Relaxed structures from a DFT study of RuO4 adsorbed on Ge(100)-(2×1), with one OH and one H on each dimer, and every OH on the same side of the row

They can include metastable forms and reference structures, such as a clean host or a free molecule. Learned potentials proposed many of the starting structures, and made any amorphous part.

A slab (Ge56H24O8Ru), relaxed in r2SCAN+rVV10 with the first 32 atoms held:
89
Lattice="11.3135 0 0 0 11.3135 0 0 0 28" pbc="T T F"
H 3.679 0.85 5.012
H 9.329 0.845 5
H 4.81 1.982 5.005
H 10.466 1.981 5.005
H 0.845 3.673 5
H 6.507 3.678 5.011
H 1.98 4.81 5.005
H 7.639 4.811 5.005
H 3.673 6.502 5
H 9.335 6.507 5.012
H 4.809 7.638 5.005
H 10.467 7.639 5.005
H 0.85 9.335 5.012
H 6.502 9.33 5
H 1.982 10.467 5.005
H 7.637 10.466 5.005
Ge 2.828 0 5.94
Ge 8.485 0 5.94
Ge 0 2.828 5.94
Ge 5.657 2.828 5.94
Ge 2.828 5.657 5.94
Ge 8.485 5.657 5.94
Ge 0 8.485 5.94
Ge 5.657 8.485 5.94
Ge 1.414 1.414 7.354
Ge 7.071 1.414 7.354
Ge 4.243 4.243 7.354
Ge 9.899 4.243 7.354
Ge 1.414 7.071 7.354
Ge 7.071 7.071 7.354
Ge 4.243 9.899 7.354
Ge 9.899 9.899 7.354
Ge 11.292 0.028 8.762
Ge 2.806 2.838 8.76
Ge 8.516 2.808 8.761
Ge 0.012 5.629 8.763
Ge 5.64 5.678 8.757
Ge 2.852 8.474 8.761
Ge 8.46 8.51 8.754
Ge 5.674 11.29 8.766
Ge 4.23 1.399 10.104
Ge 7.085 4.25 10.084
Ge 9.875 7.063 10.084
Ge 1.426 9.922 10.093
Ge 1.39 4.207 10.245
Ge 4.252 7.079 10.24
Ge 9.907 1.419 10.265
Ge 7.089 9.911 10.253
Ge 5.688 2.808 11.425
Ge 11.303 8.494 11.406
Ge 2.814 0.01 11.519
Ge 8.467 5.666 11.489
Ge 2.815 5.637 11.637
Ge 8.5 0.016 11.728
Ge 5.678 8.496 11.696
Ge 11.302 2.812 11.77
Ge 4.309 4.162 12.902
Ge 1.301 7.092 12.897
Ge 7.003 1.51 13.032
Ge 9.794 4.326 13.049
Ge 10.006 9.818 12.993
Ge 4.223 9.978 13.009
Ge 1.481 1.331 13.137
Ge 7.141 7.044 13.052
Ge 6.096 5.172 14.218
Ge 2.409 8.831 14.173
Ge 5.175 0.505 14.303
Ge 3.445 2.331 14.255
Ge 7.91 3.394 14.327
Ge 10.82 6.172 14.275
Ge 9.068 7.958 14.268
Ge 0.575 10.679 14.34
O 3.097 7.619 15.367
O 5.959 8.265 15.508
H 5.552 0.149 15.743
H 11.255 5.827 15.703
H 8.258 3.026 15.776
O 5.355 5.687 15.834
O 3.292 3.145 15.866
O 8.762 8.505 15.943
O 0.109 11.094 16.02
H 4.707 5.02 16.117
H 7.8 8.516 16.082
H 10.709 10.522 16.331
Ru 4.61 7.794 16.463
H 2.982 2.559 16.565
H 3.101 9.607 16.725
O 4.048 9.537 16.93
O 4.468 7.046 17.949

A slab (Ge56H24O8Ru), relaxed in r2SCAN+rVV10 with the first 32 atoms held:
89
Lattice="11.3135 0 0 0 11.3135 0 0 0 28" pbc="T T F"
H 3.679 0.85 5.012
H 9.329 0.845 5
H 4.81 1.982 5.005
H 10.466 1.981 5.005
H 0.845 3.673 5
H 6.507 3.678 5.011
H 1.98 4.81 5.005
H 7.639 4.811 5.005
H 3.673 6.502 5
H 9.335 6.507 5.012
H 4.809 7.638 5.005
H 10.467 7.639 5.005
H 0.85 9.335 5.012
H 6.502 9.33 5
H 1.982 10.467 5.005
H 7.637 10.466 5.005
Ge 2.828 0 5.94
Ge 8.485 0 5.94
Ge 0 2.828 5.94
Ge 5.657 2.828 5.94
Ge 2.828 5.657 5.94
Ge 8.485 5.657 5.94
Ge 0 8.485 5.94
Ge 5.657 8.485 5.94
Ge 1.414 1.414 7.354
Ge 7.071 1.414 7.354
Ge 4.243 4.243 7.354
Ge 9.899 4.243 7.354
Ge 1.414 7.071 7.354
Ge 7.071 7.071 7.354
Ge 4.243 9.899 7.354
Ge 9.899 9.899 7.354
Ge 11.294 0.022 8.762
Ge 2.806 2.848 8.762
Ge 8.512 2.817 8.761
Ge 0.013 5.63 8.76
Ge 5.638 5.679 8.763
Ge 2.857 8.471 8.76
Ge 8.461 8.504 8.762
Ge 5.67 11.286 8.759
Ge 4.231 1.4 10.092
Ge 7.089 4.262 10.098
Ge 9.887 7.06 10.095
Ge 1.433 9.915 10.092
Ge 9.904 1.422 10.25
Ge 1.406 4.238 10.25
Ge 4.253 7.081 10.252
Ge 7.055 9.887 10.25
Ge 5.692 2.796 11.418
Ge 0.037 8.455 11.417
Ge 2.821 0.013 11.504
Ge 8.469 5.684 11.512
Ge 11.312 2.831 11.729
Ge 2.824 5.664 11.684
Ge 5.654 8.485 11.744
Ge 8.477 11.311 11.678
Ge 4.332 4.152 12.903
Ge 9.992 9.814 12.898
Ge 7.008 1.472 13.008
Ge 9.82 4.322 13.03
Ge 1.351 7.139 13.013
Ge 4.16 9.969 13.05
Ge 1.469 1.355 13.081
Ge 7.119 7.026 13.125
Ge 3.425 2.328 14.237
Ge 6.162 5.05 14.248
Ge 5.16 0.509 14.292
Ge 7.977 3.319 14.285
Ge 10.814 6.168 14.285
Ge 9.098 8.002 14.256
Ge 2.29 9.001 14.29
Ge 0.484 10.746 14.252
O 5.492 8.135 15.119
H 5.538 0.185 15.743
H 8.327 2.947 15.732
H 11.194 5.818 15.731
H 2.609 8.624 15.743
O 3.22 3.12 15.849
O 5.574 5.38 15.917
O 8.971 8.814 15.854
O 11.23 11.163 15.896
H 4.805 4.828 16.126
H 10.536 10.54 16.162
H 2.865 2.531 16.524
H 8.543 8.256 16.524
Ru 5.594 8.017 16.824
O 7.07 7.298 17.277
O 5.624 9.605 17.4
O 4.246 7.259 17.496

A slab (Ge56H24O8Ru), relaxed in r2SCAN+rVV10 with the first 32 atoms held:
89
Lattice="11.3135 0 0 0 11.3135 0 0 0 28" pbc="T T F"
H 3.679 0.85 5.012
H 9.329 0.845 5
H 4.81 1.982 5.005
H 10.466 1.981 5.005
H 0.845 3.673 5
H 6.507 3.678 5.011
H 1.98 4.81 5.005
H 7.639 4.811 5.005
H 3.673 6.502 5
H 9.335 6.507 5.012
H 4.809 7.638 5.005
H 10.467 7.639 5.005
H 0.85 9.335 5.012
H 6.502 9.33 5
H 1.982 10.467 5.005
H 7.637 10.466 5.005
Ge 2.828 0 5.94
Ge 8.485 0 5.94
Ge 0 2.828 5.94
Ge 5.657 2.828 5.94
Ge 2.828 5.657 5.94
Ge 8.485 5.657 5.94
Ge 0 8.485 5.94
Ge 5.657 8.485 5.94
Ge 1.414 1.414 7.354
Ge 7.071 1.414 7.354
Ge 4.243 4.243 7.354
Ge 9.899 4.243 7.354
Ge 1.414 7.071 7.354
Ge 7.071 7.071 7.354
Ge 4.243 9.899 7.354
Ge 9.899 9.899 7.354
Ge 11.294 0.023 8.764
Ge 2.804 2.85 8.762
Ge 8.514 2.814 8.759
Ge 0.01 5.634 8.763
Ge 5.637 5.68 8.763
Ge 2.853 8.474 8.761
Ge 8.463 8.503 8.764
Ge 5.673 11.283 8.76
Ge 4.229 1.398 10.084
Ge 7.089 4.259 10.088
Ge 9.886 7.063 10.102
Ge 1.426 9.912 10.096
Ge 4.246 7.08 10.248
Ge 9.904 1.421 10.251
Ge 1.399 4.235 10.25
Ge 7.062 9.887 10.252
Ge 5.695 2.792 11.407
Ge 0.031 8.458 11.435
Ge 2.816 0.019 11.5
Ge 8.463 5.677 11.511
Ge 11.303 2.834 11.737
Ge 2.82 5.662 11.681
Ge 5.65 8.483 11.736
Ge 8.484 11.309 11.684
Ge 4.338 4.152 12.882
Ge 9.989 9.816 12.927
Ge 7.008 1.474 12.999
Ge 9.81 4.323 13.039
Ge 1.348 7.131 13.02
Ge 4.157 9.974 13.029
Ge 1.469 1.36 13.081
Ge 7.123 7.019 13.104
Ge 3.433 2.334 14.223
Ge 5.159 0.509 14.275
Ge 7.966 3.315 14.289
Ge 6.155 5.062 14.255
Ge 10.805 6.169 14.296
Ge 9.082 7.989 14.258
Ge 2.306 8.991 14.289
Ge 0.503 10.746 14.262
H 5.531 0.171 15.726
H 8.336 2.901 15.718
H 11.181 5.822 15.743
H 2.672 8.616 15.732
O 3.252 3.143 15.834
O 5.409 5.365 15.875
O 8.891 8.767 15.871
O 11.279 11.181 15.912
H 4.704 4.716 16.042
O 8.007 5.899 16.208
H 10.586 10.571 16.203
H 2.957 2.553 16.535
H 8.592 8.119 16.519
Ru 7.304 5.483 17.724
O 6.786 3.875 17.759
O 6.139 6.595 18.219
O 8.573 5.594 18.832

A slab (Ge56H24O8Ru), relaxed in r2SCAN+rVV10 with the first 32 atoms held:
89
Lattice="11.3135 0 0 0 11.3135 0 0 0 28" pbc="T T F"
H 3.679 0.85 5.012
H 9.329 0.845 5
H 4.81 1.982 5.005
H 10.466 1.981 5.005
H 0.845 3.673 5
H 6.507 3.678 5.011
H 1.98 4.81 5.005
H 7.639 4.811 5.005
H 3.673 6.502 5
H 9.335 6.507 5.012
H 4.809 7.638 5.005
H 10.467 7.639 5.005
H 0.85 9.335 5.012
H 6.502 9.33 5
H 1.982 10.467 5.005
H 7.637 10.466 5.005
Ge 2.828 0 5.94
Ge 8.485 0 5.94
Ge 0 2.828 5.94
Ge 5.657 2.828 5.94
Ge 2.828 5.657 5.94
Ge 8.485 5.657 5.94
Ge 0 8.485 5.94
Ge 5.657 8.485 5.94
Ge 1.414 1.414 7.354
Ge 7.071 1.414 7.354
Ge 4.243 4.243 7.354
Ge 9.899 4.243 7.354
Ge 1.414 7.071 7.354
Ge 7.071 7.071 7.354
Ge 4.243 9.899 7.354
Ge 9.899 9.899 7.354
Ge 11.288 0.021 8.763
Ge 8.498 2.803 8.762
Ge 2.81 2.851 8.765
Ge 0.027 5.642 8.761
Ge 5.636 5.673 8.763
Ge 2.843 8.458 8.761
Ge 8.464 8.51 8.765
Ge 5.681 11.303 8.762
Ge 4.26 1.432 10.1
Ge 7.062 4.231 10.098
Ge 9.915 7.086 10.089
Ge 1.403 9.89 10.088
Ge 4.233 7.058 10.246
Ge 9.887 1.407 10.253
Ge 1.418 4.247 10.251
Ge 7.076 9.913 10.251
Ge 8.521 5.629 11.426
Ge 2.856 11.288 11.425
Ge 5.651 2.845 11.519
Ge 11.304 8.502 11.496
Ge 8.477 0.011 11.741
Ge 11.306 2.832 11.691
Ge 2.824 5.653 11.732
Ge 5.654 8.481 11.674
Ge 1.5 1.329 12.922
Ge 7.167 6.993 12.905
Ge 9.832 4.308 13.016
Ge 1.33 7.142 13.026
Ge 4.177 9.951 12.99
Ge 6.994 1.496 13.064
Ge 4.298 4.189 13.093
Ge 9.956 9.841 13.073
Ge 0.594 10.807 14.239
Ge 5.134 0.473 14.286
Ge 3.345 2.236 14.262
Ge 7.976 3.365 14.316
Ge 6.236 5.188 14.257
Ge 10.79 6.165 14.284
Ge 8.984 7.919 14.254
Ge 2.331 8.989 14.271
H 5.457 0.038 15.721
H 11.156 5.79 15.727
H 2.709 8.643 15.719
H 8.397 3.035 15.754
O 6.032 6.034 15.831
O 0.378 0.249 15.864
O 2.753 2.641 15.913
O 5.56 2.832 15.867
O 8.436 8.356 15.9
H 2.059 2.023 16.186
H 7.723 7.762 16.178
H 5.333 5.686 16.405
H 11.299 10.969 16.513
Ru 5.149 3.084 17.517
O 4.249 4.516 17.652
O 4.387 1.73 18.173
O 6.609 3.289 18.342

A slab (Ge56H24O8Ru), relaxed in r2SCAN+rVV10 with the first 32 atoms held:
89
Lattice="11.3135 0 0 0 11.3135 0 0 0 28" pbc="T T F"
H 3.679 0.85 5.012
H 9.329 0.845 5
H 4.81 1.982 5.005
H 10.466 1.981 5.005
H 0.845 3.673 5
H 6.507 3.678 5.011
H 1.98 4.81 5.005
H 7.639 4.811 5.005
H 3.673 6.502 5
H 9.335 6.507 5.012
H 4.809 7.638 5.005
H 10.467 7.639 5.005
H 0.85 9.335 5.012
H 6.502 9.33 5
H 1.982 10.467 5.005
H 7.637 10.466 5.005
Ge 2.828 0 5.94
Ge 8.485 0 5.94
Ge 0 2.828 5.94
Ge 5.657 2.828 5.94
Ge 2.828 5.657 5.94
Ge 8.485 5.657 5.94
Ge 0 8.485 5.94
Ge 5.657 8.485 5.94
Ge 1.414 1.414 7.354
Ge 7.071 1.414 7.354
Ge 4.243 4.243 7.354
Ge 9.899 4.243 7.354
Ge 1.414 7.071 7.354
Ge 7.071 7.071 7.354
Ge 4.243 9.899 7.354
Ge 9.899 9.899 7.354
Ge 11.299 0.018 8.766
Ge 2.808 2.85 8.765
Ge 8.504 2.797 8.757
Ge 0.033 5.633 8.755
Ge 5.635 5.674 8.756
Ge 2.837 8.47 8.759
Ge 8.465 8.507 8.758
Ge 5.67 11.309 8.765
Ge 4.238 1.428 10.118
Ge 7.062 4.226 10.082
Ge 9.918 7.074 10.074
Ge 1.424 9.906 10.118
Ge 4.225 7.064 10.23
Ge 7.062 9.904 10.237
Ge 9.898 1.406 10.251
Ge 1.422 4.245 10.26
Ge 8.521 5.622 11.403
Ge 5.646 2.852 11.5
Ge 11.303 8.49 11.473
Ge 2.862 11.302 11.502
Ge 0.004 2.82 11.699
Ge 2.825 5.674 11.728
Ge 5.631 8.484 11.659
Ge 8.474 11.308 11.706
Ge 7.147 6.983 12.879
Ge 1.473 1.331 13.01
Ge 7.016 1.498 13.011
Ge 9.838 4.309 12.996
Ge 1.339 7.17 13.029
Ge 9.953 9.835 13.03
Ge 4.313 4.218 13.079
Ge 4.217 9.931 13.084
Ge 6.283 5.167 14.239
Ge 9.004 7.884 14.167
Ge 5.118 0.602 14.291
Ge 3.296 2.354 14.293
Ge 7.999 3.336 14.272
Ge 10.81 6.151 14.28
Ge 2.313 9.01 14.323
Ge 0.518 10.775 14.288
O 6.089 9.101 14.628
O 8.353 10.958 15.574
H 8.365 2.98 15.72
H 11.133 5.799 15.738
H 2.657 8.614 15.765
Ru 6.964 9.993 15.819
O 5.627 0.052 15.912
O 2.85 2.908 15.938
O 6.186 5.952 15.871
O 8.317 8.29 15.861
O 0.059 11.274 15.943
H 10.412 11.193 16.053
H 7.757 7.545 16.15
H 2.261 2.28 16.373
H 5.816 5.379 16.551
O 6.518 9.618 17.595
H 5.844 10.271 17.849

A slab (Ge56H24O8Ru), relaxed in r2SCAN+rVV10 with the first 32 atoms held:
89
Lattice="11.3135 0 0 0 11.3135 0 0 0 28" pbc="T T F"
H 3.679 0.85 5.012
H 9.329 0.845 5
H 4.81 1.982 5.005
H 10.466 1.981 5.005
H 0.845 3.673 5
H 6.507 3.678 5.011
H 1.98 4.81 5.005
H 7.639 4.811 5.005
H 3.673 6.502 5
H 9.335 6.507 5.012
H 4.809 7.638 5.005
H 10.467 7.639 5.005
H 0.85 9.335 5.012
H 6.502 9.33 5
H 1.982 10.467 5.005
H 7.637 10.466 5.005
Ge 2.828 0 5.94
Ge 8.485 0 5.94
Ge 0 2.828 5.94
Ge 5.657 2.828 5.94
Ge 2.828 5.657 5.94
Ge 8.485 5.657 5.94
Ge 0 8.485 5.94
Ge 5.657 8.485 5.94
Ge 1.414 1.414 7.354
Ge 7.071 1.414 7.354
Ge 4.243 4.243 7.354
Ge 9.899 4.243 7.354
Ge 1.414 7.071 7.354
Ge 7.071 7.071 7.354
Ge 4.243 9.899 7.354
Ge 9.899 9.899 7.354
Ge 11.29 0.024 8.764
Ge 2.812 2.836 8.758
Ge 8.504 2.811 8.76
Ge 0.017 5.646 8.755
Ge 5.636 5.677 8.762
Ge 2.852 8.464 8.76
Ge 8.475 8.502 8.761
Ge 5.662 11.3 8.761
Ge 4.229 1.406 10.124
Ge 7.072 4.246 10.095
Ge 9.917 7.081 10.112
Ge 1.421 9.903 10.092
Ge 1.411 4.239 10.214
Ge 7.065 9.9 10.219
Ge 9.897 1.421 10.252
Ge 4.24 7.069 10.253
Ge 5.667 2.823 11.469
Ge 8.496 5.658 11.462
Ge 0.045 8.491 11.489
Ge 2.8 11.298 11.508
Ge 8.458 0 11.676
Ge 11.311 2.863 11.687
Ge 2.828 5.62 11.68
Ge 5.671 8.49 11.686
Ge 1.495 1.426 13.01
Ge 7.001 1.481 13.018
Ge 4.319 4.168 13.01
Ge 9.817 4.316 13.021
Ge 1.329 7.048 13.014
Ge 7.144 7 12.998
Ge 9.929 9.818 12.96
Ge 4.22 9.982 13.014
Ge 6.203 5.126 14.25
Ge 5.155 0.521 14.3
Ge 3.394 2.311 14.296
Ge 7.971 3.333 14.281
Ge 10.771 6.158 14.311
Ge 9.015 7.963 14.255
Ge 2.587 8.701 14.315
Ge 0.175 11.147 14.278
O 1.333 9.917 14.986
H 5.566 0.137 15.728
O 10.748 0.601 15.695
H 8.336 2.978 15.727
H 11.157 5.796 15.75
O 2.994 2.893 15.929
O 5.86 5.725 15.903
O 8.624 8.639 15.87
O 3.056 8.451 16.007
H 10.192 11.293 16.183
H 5.109 5.281 16.313
H 2.649 2.128 16.425
H 8.054 8.054 16.383
O 2.744 0.214 16.739
Ru 2.004 9.767 16.97
H 3.579 0.252 17.223
O 1.233 9.367 18.367
